Crystal, Space group, Case, Method, Remark, Result
Ba2CdGeO5, Pmm2, at 12 GPa, revPBE, -, volume 15.7 Å³ per atom
In6N5P, P3m1, -0.8% biaxial strain in the (0001) plane, r2SCAN, -, lattice constant a 3.604 Å; lattice constant c 18.02 Å; density 6.472 g/cm³; mean distance to the nearest neighbour 2.193 Å; shortest distance from P to its first shell of neighbours 2.437 Å; longest distance from P to its first shell of neighbours 2.568 Å
Co7P5As2, "Cmc2_1, #36", -, PBE, -, volume 12.5 Å³ per atom
CrTi2N3, "Immm, #71", under +3% shear between [100] and [010], PBE, -, density of states within about 0.2 eV of the Fermi level 0.374 states/eV per atom; spin polarisation near the Fermi level -19.16 %; largest spin moment on one atom 2.188 μB; energy relative to the unstrained cell 3.851 meV/atom; shear stress 4.384 GPa
HZO, "Pmma, #51", -, PBE+U, -, mean electron mass 0.87 electron masses
InAlO3, "R3c, #161", -, SevenNet-l3i5 (machine-learned potential), without LO-TO splitting, top optical phonon 669 cm⁻¹
PtCoGeSi, P4mm, -, PBEsol, -, volume 13.4 Å³ per atom
titanium orthosilicate, "Pmma, #51", -, PBE, -, shear modulus (Hill average) 26.35 GPa; Young's modulus (Hill average) 73.33 GPa; Poisson's ratio (Hill average) 0.391; longitudinal speed of sound in a polycrystal 8.899 km/s; transverse speed of sound in a polycrystal 3.761 km/s